| Formula | System | Functional | Result |
|---|---|---|---|
| gas-phase abstraction Ru(dmbd)(CO)3 + OH → Ru(CH3C(CH2)C(CH2)CH2)(CO)3 + H2O | dmbd: 2,3-dimethylbutadiene | ωB97X-D3(BJ) | charge on Ru in the first product from Hirshfeld population analysis 0.29 e; O-H bond length in the second product (bond formed by the reaction) 0.96 Å; MBO of the newly formed O–H bond in product 2 1.00; partial atomic charge of oxygen in the second product (Hirshfeld method) -0.33 e |
| gas-phase abstraction Ru(PhEt)(chd) + H → Ru(cyclo[CH2CHCHCHCHCH])(PhEt) + H2 | PhEt: ethylbenzene, chd: 1,3-cyclohexadiene | ωB97X-D3(BJ) | charge on Ru in the first product from Hirshfeld population analysis 0.29 e; r(H-H) for the newly formed bond in product 2 0.76 Å; order of the new H–H bond in the second reaction product from Mayer analysis 1.00 |
| gas-phase abstraction Ru(C6H6)(chd) + H → Ru(cyclo[CH2CHCHCHCHCH])(C6H6) + H2 | chd: 1,3-cyclohexadiene | ωB97X-D3(BJ) | charge on Ru in the first product from Hirshfeld population analysis 0.29 e; r(H-H) for the newly formed bond in product 2 0.76 Å; order of the new H–H bond in the second reaction product from Mayer analysis 1.00 |
| gas-phase abstraction Ru(PhEt)(chd) + OH → Ru(cyclo[C(CH2CH2)CHCHCHCHCH])(chd) + H2O | PhEt: ethylbenzene, chd: 1,3-cyclohexadiene | ωB97X-D3(BJ) | charge on Ru in the first product from Hirshfeld population analysis 0.32 e; O-H bond length in the second product (bond formed by the reaction) 0.96 Å; MBO of the newly formed O–H bond in product 2 1.00; partial atomic charge of oxygen in the second product (Hirshfeld method) -0.33 e |